Q: What does DFT-r2SCAN give for YHgPb2 (space group #123)?
A: The nearest neighbours (Hg–Pb) is 3.33 Å and the nearest neighbours (Y–Pb) is 3.33 Å.

Task: estimate the r2SCAN+rVV10 result for Sr4OI6 (space group #186).
Answer: nearest neighbours (Sr–O) 2.38 Å and nearest neighbours (Sr–I) 3.32 Å

Q: What does DFT-r2SCAN give for CaMg5P4 (space group #164)?
A: The nearest neighbours (Mg–P) is 2.54 Å and the nearest neighbours (Ca–P) is 3.00 Å.

Task: estimate the r2SCAN+rVV10 result for Tl3Ce3NpS8 (space group #166).
Answer: nearest neighbours (Np–S) 2.72 Å, nearest neighbours (Ce–S) 2.84 Å and nearest neighbours (Tl–S) 3.24 Å

Task: estimate the r2SCAN+rVV10 result for C28H32CdN2O4P2S4 (space group #2).
Answer: nearest neighbours (N–Cd) 2.41 Å

Task: estimate the DFT-r2SCAN result for TlAgTeF6 (space group P3).
Answer: nearest neighbours (Te–F) 1.95 Å, nearest neighbours (Ag–F) 2.33 Å and nearest neighbours (Tl–F) 2.78 Å

Q: What does DFT-r2SCAN give for Am2O2At (space group C2/m)?
A: The nearest neighbours (Am–O) is 2.27 Å and the nearest neighbours (Am–At) is 3.57 Å.

Task: estimate the DFT-r2SCAN result for VRhSb (space group #216).
Answer: nearest neighbours (Rh–Sb) 2.63 Å and nearest neighbours (V–Rh) 2.63 Å

Task: estimate the DFT-r2SCAN result for AgCrTeF2 (space group P4/mmm).
Answer: nearest neighbours (Cr–F) 1.96 Å and nearest neighbours (Ag–Te) 2.78 Å

Q: What does DFT-r2SCAN give for Co2As (space group Fm-3m)?
A: The nearest neighbours (Co–As) is 2.31 Å.

Q: What does r2SCAN+rVV10 give for Rb2LaCeSe4 (space group #10)?
A: The nearest neighbours (Ce–Se) is 3.00 Å, the nearest neighbours (La–Se) is 3.02 Å and the nearest neighbours (Rb–Se) is 3.45 Å.

Task: estimate the DFT-r2SCAN result for Sc8As3PS3 (space group R-3m).
Answer: nearest neighbours (Sc–P) 2.59 Å, nearest neighbours (Sc–S) 2.64 Å and nearest neighbours (Sc–As) 2.66 Å

Q: What does DFT-r2SCAN give for MgNiN (space group P4/mmm)?
A: The nearest neighbours (Ni–N) is 1.78 Å and the nearest neighbours (Mg–N) is 2.20 Å.

Q: What does DFT-r2SCAN give for Sr2IrAu3Ga4 (space group #115)?
A: The nearest neighbours (Au–Ga) is 2.55 Å, the nearest neighbours (Ir–Ga) is 2.55 Å and the nearest neighbours (Sr–Au) is 3.30 Å.

Task: estimate the r2SCAN+rVV10 result for C24H34Cl4N2O4Ti (space group #2).
Answer: nearest neighbours (N–H) 1.02 Å, nearest neighbours (H–C) 1.08 Å, nearest neighbours (N–C) 1.30 Å, nearest neighbours (C–O) 1.31 Å, nearest neighbours (C–C) 1.38 Å and nearest neighbours (Ti–O) 1.91 Å

Q: What does DFT-r2SCAN give for La12InSi6 (space group #204)?
A: The nearest neighbours (Si–Si) is 2.35 Å, the nearest neighbours (La–Si) is 3.00 Å and the nearest neighbours (La–In) is 3.74 Å.

Q: What does DFT-r2SCAN give for La2RhPtSi4 (space group Amm2)?
A: The nearest neighbours (Si–Si) is 2.42 Å, the nearest neighbours (Pt–Si) is 2.43 Å, the nearest neighbours (Rh–Si) is 2.43 Å and the nearest neighbours (La–Si) is 3.18 Å.

Task: estimate the DFT-r2SCAN result for Ba2Pt4CuZn3 (space group P-4m2).
Answer: nearest neighbours (Pt–Zn) 2.56 Å, nearest neighbours (Pt–Cu) 2.59 Å and nearest neighbours (Ba–Pt) 3.33 Å

Q: What does r2SCAN+rVV10 give for K2BaGeSe4 (space group #121)?
A: The nearest neighbours (Ge–Se) is 2.39 Å, the nearest neighbours (Ba–Se) is 3.19 Å and the nearest neighbours (K–Se) is 3.19 Å.

Q: What does DFT-r2SCAN give for Mg2Au2Sn (space group #127)?
A: The nearest neighbours (Mg–Au) is 2.77 Å and the nearest neighbours (Au–Sn) is 3.01 Å.

Q: What does DFT-r2SCAN give for Zr2RhSi (space group #26)?
A: The nearest neighbours (Rh–Si) is 2.57 Å, the nearest neighbours (Zr–Rh) is 2.73 Å and the nearest neighbours (Zr–Si) is 2.76 Å.

Task: estimate the DFT-r2SCAN result for Rb2Np3O8(TeO3)2 (space group P-1).
Answer: nearest neighbours (Np–O) 1.78 Å, nearest neighbours (Te–O) 1.87 Å and nearest neighbours (Rb–O) 2.88 Å

Q: What does DFT-r2SCAN give for MgPdCuGe (space group #216)?
A: The nearest neighbours (Mg–Cu) is 2.67 Å, the nearest neighbours (Mg–Pd) is 2.67 Å and the nearest neighbours (Pd–Ge) is 2.67 Å.

Task: estimate the DFT-r2SCAN result for Li5PuSe4 (space group #71).
Answer: nearest neighbours (Li–Se) 2.56 Å and nearest neighbours (Pu–Se) 2.89 Å